Computed values

4H-carborundum, interstitial oxygen atom neighboring an interstitial oxygen atom, 4H polytype, charge state +1, S = 1/2, approximately Cs symmetry
functional: r2SCAN on HSE06 geometries
remark: this charge is never the stable one
total spin population on the C atoms: 0.85 electrons
total spin population on the O atoms: 0.07 electrons
total spin population on the Si atoms: 0.07 electrons

Ga2O3 in the amorphous phase, O atom (bonded to 3 Ga at 1.85 to 1.94 Å), melt-quench model no. 3, without defects
functional: r2SCAN with semicore states
remark: such values missed their lab check; a learned potential made the glass
C_Q(¹⁷O): 4.82 MHz

InGaZnO4 (indium gallium zinc oxide) (P2/m), vacancy on the indium sublattice neighboring a substitutional nitrogen impurity at the oxygen site, Ga and Zn ordered in rows, charge 0, spin 1, on the In site with 6 O at a mean 2.19 Å and the O site with 1 Ga and 3 In at a mean 2.15 Å, about C1 symmetry, nucleus: In with 5 O at 2.09 to 2.26 Å and 1 N at 2.45 Å, 2.45 Å from the atom with the most spin
functional: PBEsol on HSE06 geometries
quadrupolar coupling constant CQ of ¹¹⁵In: 202 MHz
Voronoi spin population of the atom: 0.043 electrons

amorphous HfO2 film between (110)-oriented tungsten electrodes, model's only Hf atom bonded to six O and one W in the amorphous HfO2 in a stack
functional: PBEsol on r2SCAN geometries
remark: atoms' shifts narrowly missed their lab check; one small model of the interface; the stack has a lower, rebuilt form; the shift's zero is unsure by a few tenths of an eV; the frozen core made Hf's shifts 21% too large in test molecules
initial-state Hf 4f binding-energy shift (relative to the mean line 3 to 5.5 Å from the metal in the amorphous HfO2): -0.61 eV

a-Al2O3 with an OH site density of 7.2 sites/nm², bis(tert-butylimido)bis(dimethylamido)molybdenum adsorbed on a full inhibitor layer of bis(dimethylamino)dimethylsilane (bound by SiMe2(NMe2)2 + H* → SiC4H12N* + C2H7N; 1.8 per nm²), in-plane cell area 1.11 nm²
functional: r2SCAN+rVV10
remark: crowded by its periodic images; one patch of a glass that a learned potential made; the slab has a lower form
closest H···H contact between the adsorbed molecule and the inhibitor layer: 2.00 Å
Mo height of the precursor above the pristine layer's top heavy atom: 2.6 Å
net Bader charge of the adsorbed molecule: 0.01 e

the reaction Mo(cyclo[CCHCHCHCH])* → Mo* + cyclo[CCHCHCHCH]* on Si-terminated tetragonal MoSi2(112)
functional: harmonic transition-state theory on rev-vdW-DF2
remark: this method missed its lab check on barriers
decadic logarithm of the forward rate coefficient in s⁻¹ at 200 °C: -18.3
decadic logarithm of the forward rate coefficient in s⁻¹ at 300 °C: -12.6
decadic logarithm of the forward rate coefficient in s⁻¹ at 400 °C: -8.6
lg(k_rev/s⁻¹) at 300 °C, site-normalised, unit coverages: 5.2

elementary step CH3CCC(CH3)O* → CH3C(O)CCCH2* + H* on the Ru/Si-terminated (110) surface of RuSi in the CsCl structure type
functional: harmonic transition-state theory on rev-vdW-DF2
remark: this method missed its lab check on barriers
decadic logarithm of the forward rate coefficient in s⁻¹ at 200 °C: 6.2
decadic logarithm of the forward rate coefficient in s⁻¹ at 300 °C: 7.3
decadic logarithm of the forward rate coefficient in s⁻¹ at 400 °C: 8.1
lg(k_rev/s⁻¹) at 300 °C, site-normalised, unit coverages: 9.4
reactive sticking coefficient at 300 °C (log10): 0.0

SiH3SiH2/C54-TiSi2(111) (Si termination, Br precoverage 8.8 nm⁻²), slab cell with a surface area of 1.36 nm²
functional: r2SCAN+rVV10//rev-vdW-DF2
remark: the same calculation in rev-vdW-DF2 missed its lab check on clean surfaces; the surface itself rearranges; the layer rearranges into a higher form than its reference, and a lower one may exist; an adsorbed state may be short-lived; the layer has a lower arrangement that the search missed; the search may have missed a lower arrangement of the layer; may include a further rebuilding of the surface; the layer is metastable
E_form using SiH4 gas and H2 gas as references: 0.52 eV
change in adsorbate binding energy from the clean surface (positive = weakened, negative = strengthened): 1.05 eV

Co (cobalt metal) (P6_3/mmc), self-supporting film (orientation (10-10), thickness 0.43 nm), thickness 4 atomic layers, two Co-terminated surfaces, each cut 0.71 Å above the underlying layer, T = 300 K, I ∥ [1-210]
functional: r2SCAN on rescaled PBEsol geometries
remark: not checked against measurements
ballistic-limit G/W (chemical potential shift Δμ = -0.2 eV): 7.47 G₀/nm
ballistic-limit G/W (chemical potential shift Δμ = -0.1 eV): 7.83 G₀/nm
ballistic-limit G/W (chemical potential shift Δμ = +0.1 eV): 8.92 G₀/nm
ballistic-limit G/W (chemical potential shift Δμ = +0.2 eV): 9.35 G₀/nm

(10-14) surface of CoCl2, 1.49 nm² slab cell
functional: HSE06-D3(BJ)//r2SCAN+rVV10
vacuum-referenced valence-band maximum (VBM) of the slab: -7.62 eV
LUMO level of the slab relative to vacuum: -3.72 eV

reaction Ru(EtCp)(dmpd)* → Ru(EtCp)* + dmpd* on Ru(0001) precovered with 7.5 O per nm², 1.59 nm² cell, dmpd: 2,4-dimethylpentadienyl
functional: rev-vdW-DF2
remark: this method missed its lab check on clean surfaces' barriers; the path may rise further; only an estimate, as no saddle converged
activation barrier relative to the adsorbed reactant: 2.35 eV
transition-state energy referenced to the vapor-phase reactant: 0.87 eV

CH3CH2CH3/Mo(111) adsorption system
functional: detailed balance with unit sticking on rev-vdW-DF2
remark: this method missed its lab check on binding energies
log10 k_des(200 °C) in s⁻¹: 11.5
log10 k_des(300 °C) in s⁻¹: 12.1
log10 k_des(400 °C) in s⁻¹: 12.5

bare Cu(110), etch step CH3Cl(g) → CH3 (on 2 Cu) + Cl (on 2 Cu) (CH3Cl breaking its C-Cl bond), 1.08 nm² cell
functional: r2SCAN+rVV10
remark: a structure isn't fully relaxed
change in zero-point energy from the adsorbed state to the transition state: -0.09 eV
ΔZPE‡ (separated reactants → TS): -0.07 eV

SiHCl3 adsorbed on α-quartz SiO2(0001) with 9.7 geminal silanols per nm², coverage 0.70 per nm², intact
functional: ωB97M-V//r2SCAN+rVV10
remark: the same calculation in r2SCAN+rVV10 missed its lab check
adsorption energy, negative when adsorption is favourable: -0.39 eV

bond-breaking step CO2* → CO* + O* on oxygen-precovered rhodium (111), 6.0 O nm⁻², slab cell with a surface area of 1.01 nm²
functional: optB88-vdW//rev-vdW-DF2
remark: the same calculation in rev-vdW-DF2 missed its lab check on clean surfaces' barriers; the barrier may be too high, as the path starts above the reactants' lowest state
activation barrier relative to the adsorbed reactant: 1.39 eV
reverse reaction barrier with respect to separately adsorbed products: 1.41 eV
transition-state energy referenced to the vapor-phase reactant: 1.04 eV
TS energy shift, covered minus clean surface, gas-referenced: 0.74 eV

hydroxylated m-HfO2(-111) with terminal and bridging OH coverages of 2.3 and 2.3 nm⁻², surface Hf atom (bonded to 6 O, and to F of the adsorbate; 1.9 Å below the adsorbate-free surface's top heavy atom; one of 2 alike) beside intact adsorbed octafluorocyclobutane, surface coverage 0.76 nm⁻²
functional: HSE06 ΔSCF on r2SCAN+rVV10 geometries
remark: its lab check passed, but had no case like this; its calibration, in a metal, may not carry over; less sure for a transition metal in a compound
Hf 4f7/2 core-level binding energy (CLBE, from the surface's pre-adsorption vacuum level, aligned to one measured peak): 21.53 eV

amorphous indium gallium zinc oxide with an atomic ratio of In:Ga:Zn = 5:1:3, In atom (neighbours O at 2.15, 2.15, 2.17, 2.21, 2.22 and 2.44 Å; nearest metal In at 3.24 Å; 2.68 Å from the defect) at interstitial H (charge +1; as a hydroxyl; nearest metals Zn at 2.3 Å, In at 2.6 Å, In at 2.7 Å, In at 2.7 Å and Zn at 3.0 Å)
functional: r2SCAN
remark: such values missed their lab check, which had only other elements; a learned potential made the glass
C_Q (e²qQ/h) of ¹¹⁵In: 78 MHz
EFG asymmetry parameter η: 0.31

interstitially incorporated Rh in amorphous WSi2, initially placed in the largest voids and relaxed, averaged over sites
functional: r2SCAN
remark: this method missed its lab check; a learned potential made the glass; a lower path may be missing; other atoms move most in some hops; single hops understate the barrier to diffusion
activation energy of the lowest-barrier elementary jump: 1.30 eV
formation energy of the saddle-point configuration of the lowest-barrier hop, with μ_Rh = E(bulk Rh): -0.67 eV

diamond cubic Si (Fd-3m), O migration by the interstitial mechanism, path: the lowest for long-range travel, charge 0
functional: r2SCAN
remark: a doubtful electronic state; a loosely converged saddle; this method missed its lab check
lowest eigenvalue of the saddle-point elastic dipole tensor relative to the orientation-averaged ground state (positive for lattice expansion): -7.6 eV
intermediate principal value of the saddle-point elastic dipole tensor relative to the orientation-averaged ground state (positive = expansive): -3.8 eV
largest principal value of the saddle-point elastic dipole tensor relative to the orientationally averaged ground-state dipole tensor (positive for lattice expansion): -1.1 eV

dissociation of adsorbed Mo(NH2)F2 into adsorbed Mo(NH)F2 and H on Mo/N-terminated β-Mo2N(001)
functional: harmonic transition-state theory on RPBE//rev-vdW-DF2
decadic logarithm of the forward rate coefficient in s⁻¹ at 200 °C: 2.7
decadic logarithm of the forward rate coefficient in s⁻¹ at 300 °C: 4.6
decadic logarithm of the forward rate coefficient in s⁻¹ at 400 °C: 5.9
lg(k_rev/s⁻¹) at 300 °C, site-normalised, unit coverages: 1.9

H at the coincidence interface of Rh(111) with bcc Ta(110), one solute atom per 0.75 nm², matched at 6:5 surface cells, rotated by 19.5°, Ta strained by -0.4% and -2.4%
functional: RPBE
remark: not checked against measurements; an idealized interface, with no sites tried inside the Ta
impurity segregation energy at the preferred site with respect to an interstitial position in bulk Rh (negative = exothermic): -0.11 eV

zinc-blende Si0.5Ge0.5, vacancy on the silicon sublattice, an ordered alloy, charge -1, spin 3/2, about Td symmetry, nucleus: Si with 4 Ge at 2.40 to 2.42 Å, 2.42 Å from the atom with the most spin, mean of 12 alike
functional: HSE06
remark: the isotropic part lacks core polarization
²⁹Si HFC Axx (principal value of smallest magnitude): -5.29 MHz
median-magnitude eigenvalue of A(²⁹Si): -5.97 MHz
largest-magnitude principal value of the ²⁹Si hyperfine tensor: -11.4 MHz

TiN (titanium(III) nitride) (Fm-3m), [111] tensile test at a constant confining pressure of 4 GPa, other stresses relaxed, stress and strain measured from the hydrostatically compressed state
functional: RPBE
true stress at 1% tensile strain: 4.15 GPa
true stress at 2.5% tensile strain: 10.3 GPa
true stress at 5% tensile strain: 20.1 GPa
true stress at 7.5% tensile strain: 29.6 GPa
true stress at 10% tensile strain: 38.7 GPa
true stress at 12.5% tensile strain: 47.3 GPa

a 4-layer stack of MoS2 in AbA BcB CaC AcA stacking, sites lettered from the bottom, anions in capitals
functional: rev-vdW-DF2 with spin-orbit coupling
remark: not checked against measurements
VBM at Γ relative to the vacuum level above: -5.581 eV
proportion of the valence-band-edge state localised in layer 1 from the bottom: 6 %
proportion of the valence-band-edge state localised in layer 2 from the bottom: 34 %
proportion of the valence-band-edge state localised in layer 3 from the bottom: 48 %
proportion of the valence-band-edge state localised in layer 4 from the bottom: 13 %
conduction band minimum at 0.53 of the way along Γ–K relative to the top vacuum level: -4.629 eV